First-principles data

bixbyite In2O3 (Ia-3), P on In's site, C2-symmetric In site, charge +2, no free-carrier scattering, 1e20 defects/cm³ | r²SCAN + T-matrix and Boltzmann transport (remark: this method missed its lab check on dopants that give free carriers; the defect's scattering is probably a little low) | mean phonon-defect scattering rate (0.5 THz) 0.34 ns⁻¹ | mean phonon-defect scattering rate (1 THz) 5.7 ns⁻¹ | mean phonon-defect scattering rate (1.5 THz) 38 ns⁻¹ | mean phonon-defect scattering rate (2 THz) 160 ns⁻¹ | mean phonon-defect scattering rate (3 THz) 170 ns⁻¹ | mean phonon-defect scattering rate (4 THz) 140 ns⁻¹
Si, substitutional H (HSi), q = +1, H relaxed off-site to a vacancy–interstitial-like geometry, no electron–phonon scattering, defect density 1e20 cm⁻³ | PBEsol (partly with r²SCAN force constants) + T-matrix and Boltzmann transport (remark: the same calculation in r2SCAN missed its lab check on dopants that give free carriers; from a small supercell, whose images affect the defect strongly; rough, as an atom is too loosely held to be harmonic; sensitive to a small gap between the defect's levels) | mean phonon-defect scattering rate (1 THz) 52 ns⁻¹ | mean phonon-defect scattering rate (1.5 THz) 220 ns⁻¹ | mean phonon-defect scattering rate (2 THz) 57 ns⁻¹ | mean phonon-defect scattering rate (3 THz) 120 ns⁻¹ | mean phonon-defect scattering rate (4 THz) 130 ns⁻¹ | mean phonon-defect scattering rate (6 THz) 130 ns⁻¹
c-BN, Zn-for-B substitution, charge +1, 2 unpaired electrons, no free-carrier scattering, 1e20 defects/cm³ | r²SCAN + T-matrix and Boltzmann transport (remark: this method missed its lab check on dopants that give free carriers; the defect's scattering is probably a little low; leaves out scattering by the defect's spin or reorientation; rough, as its spin state depends on the k-points; sensitive to a small gap between the defect's levels) | mean phonon-defect scattering rate (3 THz) 1.1 ns⁻¹ | mean phonon-defect scattering rate (4 THz) 5.4 ns⁻¹ | mean phonon-defect scattering rate (6 THz) 360 ns⁻¹ | mean phonon-defect scattering rate (8 THz) 220 ns⁻¹ | mean phonon-defect scattering rate (12 THz) 130 ns⁻¹ | mean phonon-defect scattering rate (16 THz) 120 ns⁻¹
alpha-Ga2O3 (R-3c), interstitial H, charge +1, no free-carrier scattering, 1e20 defects/cm³ | HSE06 (partly with r²SCAN force constants) + T-matrix and Boltzmann transport (remark: the same calculation in r2SCAN missed its lab check on dopants that give free carriers; the defect's scattering is probably a little low) | mean phonon-defect scattering rate (1.5 THz) 0.74 ns⁻¹ | mean phonon-defect scattering rate (2 THz) 2.8 ns⁻¹ | mean phonon-defect scattering rate (3 THz) 31 ns⁻¹ | mean phonon-defect scattering rate (4 THz) 48 ns⁻¹ | mean phonon-defect scattering rate (6 THz) 42 ns⁻¹ | mean phonon-defect scattering rate (8 THz) 83 ns⁻¹
monoclinic ZrO2, Al-on-Zr substitution (AlZr), charge -1, defect conc. 1E20 cm-3, w/o free-carrier scattering | r²SCAN + T-matrix and Boltzmann transport (remark: this method missed its lab check on dopants that give free carriers; the defect's scattering is probably a little low; the host's anharmonic force constants fit less well than usual) | mean phonon-defect scattering rate (1.5 THz) 2.0 ns⁻¹ | mean phonon-defect scattering rate (2 THz) 6.2 ns⁻¹ | mean phonon-defect scattering rate (3 THz) 45 ns⁻¹ | mean phonon-defect scattering rate (4 THz) 96 ns⁻¹ | mean phonon-defect scattering rate (6 THz) 100 ns⁻¹ | mean phonon-defect scattering rate (8 THz) 140 ns⁻¹
ZnO, La-on-Zn substitution (LaZn), charge +1, defect conc. 1E20 cm-3, w/o free-carrier scattering | PBEsol (partly with r²SCAN force constants) + T-matrix and Boltzmann transport (remark: the same calculation in r2SCAN missed its lab check on dopants that give free carriers; the defect's scattering is probably a little low; the longest shear waves are probably too slow) | mean phonon-defect scattering rate (0.5 THz) 0.26 ns⁻¹ | mean phonon-defect scattering rate (1 THz) 6.6 ns⁻¹
InP, W-on-In substitution (WIn), q = +1, S = 2/2, without phonon–carrier scattering, n_def = 1×10²⁰ cm⁻³ | r²SCAN + T-matrix and Boltzmann transport (remark: this method missed its lab check on dopants that give free carriers; the defect's scattering is probably a little low; leaves out scattering by the defect's spin or reorientation) | mean phonon-defect scattering rate (0.5 THz) 0.024 ns⁻¹ | mean phonon-defect scattering rate (1 THz) 0.52 ns⁻¹ | mean phonon-defect scattering rate (1.5 THz) 6.0 ns⁻¹ | mean phonon-defect scattering rate (2 THz) 25 ns⁻¹ | mean phonon-defect scattering rate (3 THz) 17 ns⁻¹
zinc-blende GaP (F-43m), H on P's site, charge +2, H relaxed off the site, no free-carrier scattering, 1e20 defects/cm³ | HSE06 (partly with r²SCAN force constants) + T-matrix and Boltzmann transport (remark: the same calculation in r2SCAN missed its lab check on dopants that give free carriers; the defect's scattering is probably a little low; rough, as an atom is too loosely held to be harmonic) | mean phonon-defect scattering rate (0.5 THz) 0.17 ns⁻¹ | mean phonon-defect scattering rate (1 THz) 3.6 ns⁻¹ | mean phonon-defect scattering rate (1.5 THz) 34 ns⁻¹ | mean phonon-defect scattering rate (2 THz) 170 ns⁻¹ | mean phonon-defect scattering rate (3 THz) 96 ns⁻¹
3C-SiC (F-43m), interstitial Li, charge +1, no free-carrier scattering, 1e20 defects/cm³ | HSE06 (partly with r²SCAN force constants) + T-matrix and Boltzmann transport (remark: the same calculation in r2SCAN missed its lab check on dopants that give free carriers; the defect's scattering is probably a little low) | mean phonon-defect scattering rate (2 THz) 0.038 ns⁻¹ | mean phonon-defect scattering rate (3 THz) 0.21 ns⁻¹ | mean phonon-defect scattering rate (4 THz) 0.73 ns⁻¹ | mean phonon-defect scattering rate (6 THz) 3.9 ns⁻¹ | mean phonon-defect scattering rate (8 THz) 19 ns⁻¹ | mean phonon-defect scattering rate (12 THz) 64 ns⁻¹
diamond (C), substitutional La (LaC), charge +1, defect conc. 1E20 cm-3, w/o free-carrier scattering | r²SCAN + T-matrix and Boltzmann transport (remark: this method missed its lab check on dopants that give free carriers) | mean phonon-defect scattering rate (4 THz) 21 ns⁻¹ | mean phonon-defect scattering rate (6 THz) 410 ns⁻¹ | mean phonon-defect scattering rate (8 THz) 330 ns⁻¹ | mean phonon-defect scattering rate (12 THz) 76 ns⁻¹ | mean phonon-defect scattering rate (16 THz) 140 ns⁻¹ | mean phonon-defect scattering rate (24 THz) 180 ns⁻¹
α-Al2O3 (R-3c), Sb on Al's site, charge -2, Sb relaxed off the site, no free-carrier scattering, 1e20 defects/cm³ | HSE06 (partly with r²SCAN force constants) + T-matrix and Boltzmann transport (remark: the same calculation in r2SCAN missed its lab check on dopants that give free carriers; the defect's scattering is probably a little low; the change in the bonds probably reaches beyond the atoms calculated) | mean phonon-defect scattering rate (2 THz) 4.9 ns⁻¹ | mean phonon-defect scattering rate (3 THz) 55 ns⁻¹ | mean phonon-defect scattering rate (4 THz) 560 ns⁻¹ | mean phonon-defect scattering rate (6 THz) 330 ns⁻¹ | mean phonon-defect scattering rate (8 THz) 250 ns⁻¹ | mean phonon-defect scattering rate (12 THz) 290 ns⁻¹
AlAs, B-on-Al substitution (BAl), neutral charge state, defect density 1×10²⁰ cm⁻³ | HSE06 (partly with r²SCAN force constants) + T-matrix and Boltzmann transport (remark: the same calculation in r2SCAN missed its lab check) | mean phonon-defect scattering rate (0.5 THz) 0.0082 ns⁻¹ | mean phonon-defect scattering rate (1 THz) 0.15 ns⁻¹ | mean phonon-defect scattering rate (1.5 THz) 1.0 ns⁻¹ | mean phonon-defect scattering rate (2 THz) 5.0 ns⁻¹ | mean phonon-defect scattering rate (3 THz) 46 ns⁻¹ | mean phonon-defect scattering rate (4 THz) 81 ns⁻¹
zinc-blende AlP (F-43m), Cl-on-P substitution (ClP), charge +2, defect conc. 1E20 cm-3, w/o free-carrier scattering | HSE06 (partly with r²SCAN force constants) + T-matrix and Boltzmann transport (remark: the same calculation in r2SCAN missed its lab check on dopants that give free carriers; the defect's scattering is probably a little low) | mean phonon-defect scattering rate (1 THz) 0.47 ns⁻¹ | mean phonon-defect scattering rate (1.5 THz) 3.6 ns⁻¹ | mean phonon-defect scattering rate (2 THz) 29 ns⁻¹ | mean phonon-defect scattering rate (3 THz) 46 ns⁻¹ | mean phonon-defect scattering rate (4 THz) 29 ns⁻¹ | mean phonon-defect scattering rate (6 THz) 44 ns⁻¹
β-Si3N4, Se-on-N substitution (SeN), N site at Wyckoff 2c (3-fold axis), q = +1, without phonon–carrier scattering, defect density 1e20 cm⁻³ | r²SCAN + T-matrix and Boltzmann transport (remark: this method missed its lab check on dopants that give free carriers; the defect's scattering is probably a little low; this method makes the pure crystal's conductivity far too high) | mean phonon-defect scattering rate (2 THz) 1.6 ns⁻¹ | mean phonon-defect scattering rate (3 THz) 32 ns⁻¹ | mean phonon-defect scattering rate (4 THz) 280 ns⁻¹ | mean phonon-defect scattering rate (6 THz) 130 ns⁻¹ | mean phonon-defect scattering rate (8 THz) 100 ns⁻¹ | mean phonon-defect scattering rate (12 THz) 110 ns⁻¹
InAs, Cu in an interstitial position (Cu_i), charge +1, defect conc. 1E20 cm-3, w/o free-carrier scattering | PBEsol (partly with r²SCAN force constants) + T-matrix and Boltzmann transport (remark: the same calculation in r2SCAN missed its lab check on dopants that give free carriers; the defect's scattering is probably a little low; the host's gap nearly or wholly closes in this functional) | mean phonon-defect scattering rate (0.5 THz) 0.073 ns⁻¹ | mean phonon-defect scattering rate (1 THz) 7.9 ns⁻¹ | mean phonon-defect scattering rate (1.5 THz) 47 ns⁻¹ | mean phonon-defect scattering rate (2 THz) 45 ns⁻¹
Ge, substitutional Zn (ZnGe), charge -2, defect conc. 1E20 cm-3, w/o free-carrier scattering | PBEsol (partly with r²SCAN force constants) + T-matrix and Boltzmann transport (remark: the same calculation in r2SCAN missed its lab check on dopants that give free carriers; the host's gap nearly or wholly closes in this functional; sensitive to a small gap between the defect's levels) | mean phonon-defect scattering rate (0.5 THz) 0.039 ns⁻¹ | mean phonon-defect scattering rate (1 THz) 0.75 ns⁻¹ | mean phonon-defect scattering rate (1.5 THz) 9.2 ns⁻¹ | mean phonon-defect scattering rate (2 THz) 62 ns⁻¹ | mean phonon-defect scattering rate (3 THz) 38 ns⁻¹ | mean phonon-defect scattering rate (4 THz) 2.5 ns⁻¹